At the r2SCAN with HSE06 band edges level, an interstitial H atom in Cd₃BeS₄ (P4̄3m, #215) shows a transition level above valence band (+1/-1) of 2.12 eV and a transition level below conduction band (+1/-1) of 0.64 eV.
At the HSE06 level, B at the Ge position in LiAlGe (F4̄3m, #216) shows a transition level above valence band (0/-1) of 0.02 eV and a transition level below conduction band (0/-1) of 0.40 eV.
According to r2SCAN with HSE06 band edges, a Cu vacancy in Y₃CuO₆ (P1̄, #2) has a transition level above valence band (-1/-3) of 1.51 eV and a transition level below conduction band (-1/-3) of 0.75 eV.
According to HSE06, an O vacancy in MgZnO₂ (R3̄m, #166) (remark: further charges may be stable) has a transition level above valence band (+2/+1) of 2.59 eV, a transition level below conduction band (+2/+1) of 1.88 eV, a transition level above valence band (+1/0) of 2.84 eV and a transition level below conduction band (+1/0) of 1.63 eV.
At the HSE06 level, P at the S position in rock-salt BaS (Fm3̄m, #225) shows a transition level above valence band (+3/0) of 0.93 eV, a transition level below conduction band (+3/0) of 2.19 eV, a transition level above valence band (0/-1) of 1.67 eV and a transition level below conduction band (0/-1) of 1.44 eV.
According to HSE06, antisite Cd on the Ag sublattice in Ag₄CdSi₂S₇ (Cc, #9) (site at 0.07 0.29 0.36, multiplicity 4, Wyckoff letter a) has a transition level above valence band (+1/0) of 2.34 eV and a transition level below conduction band (+1/0) of 0.04 eV.
According to PBE0, N on O's site next to interstitial H in MgO (Fm-3m) has a transition level above valence band (+1/0) of 1.16 eV and a transition level above valence band (0/-2) of 6.67 eV.
According to DD-RSH-CAM, F on S's site in galena (PbS) (Fm-3m) (remark: further charges may be stable) has a transition level above valence band (+1/0) of 0.57 eV and a transition level below conduction band (+1/0) of 0.00 eV.